Formula, Space group, System, Functional, Remark, Result
defect complex of an oxygen vacancy and an added fluorine atom near the a-Al2O3/a-SiO2 heterointerface, -, 2.1 Å into the a-Al2O3 from interface 1, r²SCAN, one site in one model; an unsure charge correction; a lower structure may be missing; not checked against measurements, binding energy (positive if bound) relative to interstitial F 5.1 Å into the amorphous Al2O3 (Fermi level at the VBM of amorphous Al2O3) 1.46 eV; binding energy (positive if bound) relative to interstitial F 5.1 Å into the amorphous Al2O3 (Fermi level at mid-gap of amorphous Al2O3) 1.46 eV
alpha-alumina, R-3c, "pair made of La on the Al site and La on the Al site (La_Al–La_Al), charge +1, spin 1/2, about C1 symmetry, nucleus: O with 3 Al at 1.87 to 1.97 Å and 1 La at 2.64 Å, with the most spin", PBEsol on HSE06 geometries, -, isotropic ¹⁷O hyperfine coupling a -33.4 MHz; axial ¹⁷O hyperfine coupling b (A∥ = a + 2b) -60.2 MHz; quadrupole coupling eQVzz/h of ¹⁷O -4.70 MHz; net spin on the atom (in its Voronoi cell) 0.379 electrons
bare RuAl(110), -, "ordered monolayer of the thiol C8H18S (R-SH → RS* + ½ H2, R = octyl), 3.99 molecules per nm², 1 per cell", BEEF-vdW on rev-vdW-DF2 geometries, this kind of calculation missed its lab check; r2SCAN+rVV10's magnetism here may be an artefact; such changes were mostly too negative, change in work function on coating -1.11 eV
Ru2Al3, I4/mmm, "V_Al–Ar complex, Al vacancy plus Ar, lowest of the inequivalent sites, 5 Ru and 9 Al around it, vacancy formation energy included, Ar relative to Ar gas, removed Al relative to pure Al", RPBE on rescaled r²SCAN geometries, not checked against measurements, solution energy (without zero-point energy) 8.75 eV; solution energy (with zero-point energy from r2SCAN) 8.79 eV
ordered Ga0.875Al0.125As, F-43m, "Te on the As site (Te_As), ordered alloy, 16e Wyckoff site, 4-fold Ga coordination, average bond length 2.46 Å", r²SCAN with HSE06 band edges, a further charge may be stable; this method missed its lab check, highest stable charge 1 e; lowest stable charge 0.00 e
vapor-phase reaction of the amidinate Rh(Me-amd)(CO) with HF yielding RhH(Me-amd)F(CO), -, "Me-amd: N,N'-dimethylacetamidinate", ωB97X-D3(BJ), -, Hirshfeld charge on the Rh in the first reactant 0.21 e; F-H distance (reacting bond in the second reactant) 0.93 Å; F-H Mayer bond order (reacting bond in the second reactant) 0.97; Hirshfeld charge on the F in the second reactant -0.22 e
Sn at the Σ11 (113)[1-10] symmetric tilt grain boundary in bcc Mo, -, "substituting for Mo, 1.01 solute atoms per nm²", PBEsol + Landauer transport, the same calculation in r2SCAN missed its lab check on pure metals' clean boundaries; may not be converged; the boundary changed form in its last relaxation, specific resistance added to the clean boundary's 0.017 fΩ m²; specific resistance 0.834 fΩ m²; mean electron reflection probability 51.2 %; Landauer conductance per area 0.6145 ×10¹⁵ S/m²
the reaction SiH3CH3* → SiH2CH3* + H* on Si-terminated tetragonal MoSi2(112) precovered with 2.4 (CH3)3CN per nm², -, 1.65 nm² cell, r²SCAN+rVV10//rev-vdW-DF2, not checked against measurements, reaction energy (each species adsorbed separately) -0.81 eV